Simulation summary

| Compound | Symmetry | Theory | net magnetization [μ_B/atom] |
|---|---|---|---|
| Nb2OsAl3 | P63/mmc | DFT (r2SCAN) | 0.00 |
| NiPd2O4 | C2/m, No. 12 | PBE+U | 0.03 |
| rock-salt MgS | Fm-3m | r²SCANh | 0.00 |
| RbMoO2 | R-3m | r²SCAN+U | 0.00 |